Calculated properties

Calculations on a (111)-oriented double perovskite Nd2MgTiO6 surface with r²SCAN (remark: 4f levels left out) yield an ionisation energy of 6.35 eV.
Calculations on the (110) surface of Rb2NiO2 (space group I4/mmm) with r2SCAN+U yield an ionisation energy of 4.41 eV.
With r²SCAN, we obtain for a (023) slab of karrooite (MgTi2O5) an ionisation energy of 7.13 eV.
Calculations on a (110)-oriented Ba2FeNbO6 surface (space group Fm-3m) with r²SCAN yield an ionisation energy of 5.74 eV.
Calculations on a (0001)-oriented tetradymite-type Sb2Te2Se surface with r2SCAN+rVV10 yield an ionisation energy of 4.98 eV.
Calculations on a (001)-oriented emplectite BiCuS2 surface with r2SCAN+rVV10 yield an ionisation energy of 5.45 eV.
With r²SCAN, we obtain for a (102)-oriented AgZn2GaSe4 surface (space group I-42m) an ionisation energy of 5.82 eV.
With r2SCAN+rVV10, we obtain for a (010)-oriented Cs2MgTe2 surface (space group Ibam) an ionisation energy of 3.64 eV.
Calculations on a (11-20)-oriented CdGa4Sb4Se surface (space group R3m) with r²SCAN yield an ionisation energy of 4.92 eV.
With r2SCAN+rVV10, we obtain for the (100) surface of TlUF6 (space group Fm-3m) an ionisation energy of 6.62 eV.
With r2SCAN+rVV10, we obtain for a (0001)-oriented Pb2SbI surface (space group R-3m) an ionisation energy of 4.64 eV.
Calculations on a (100)-oriented SrAlTaO5 surface (space group C2/c) with r²SCAN yield an ionisation energy of 5.86 eV.
With r²SCAN, we obtain for a (310)-oriented Bi2TiO5 surface (space group Cmc2_1) an ionisation energy of 7.01 eV.
With r²SCAN, we obtain for the (102) surface of ZnInAsSe (space group I212121) an ionisation energy of 5.46 eV.
Calculations on a (0001)-oriented Pt3P2S8 surface (space group P-3m1) with r2SCAN+rVV10 yield an ionisation energy of 6.28 eV.
Calculations on a (0001)-oriented Rb3Bi2I6Cl3 surface (space group P-3m1) with r2SCAN+rVV10 yield an ionisation energy of 6.31 eV.